First-principles data

- Cu₂HgSiS₄ (space group I-42m, No. 121): r2SCAN rms displacement at 298 K (S, c) 0.097 Å, rms displacement at 298 K (S, perpendicular to c) 0.096 Å
- LuSBr (space group Pmmn, No. 59), absolute temperature 600 K: r2SCAN+rVV10 median speed (heat carriers along the worst direction) 0.73 km/s, median lifetime (heat carriers along the worst direction) 9.3 ps
- EuPt₂ (space group Fd-3m, No. 227): r2SCAN (remark: without LO-TO splitting) highest zone-center phonon frequency 206 cm⁻¹
- Ti₂TeSe₆ (space group C2/m, No. 12), electrons in the conduction band: r2SCAN with spin–orbit coupling (remark: The undoped crystal's own electrons and holes change the coefficient by 10 μV/K or more up to 10¹⁹ per cm³ at 300 K, up to 10²⁰ at 600 K and up to 10²¹ at 900 K, and the second set's often at heavier doping and lower temperature too. Those values, of which some even have their sign reversed, hang on the gap, and on giving electrons and holes the same relaxation time. r2SCAN usually makes a gap too narrow. HSE06 gives these bands a gap of 0.38 eV) Seebeck coefficient at 900 K (doping 1e+18 per cm³) 15 μV/K, Seebeck coefficient at 900 K (doping 1e+19 per cm³) 9 μV/K, Seebeck coefficient at 900 K (doping 1e+20 per cm³) -53 μV/K, Seebeck coefficient at 900 K (doping 1e+21 per cm³) -158 μV/K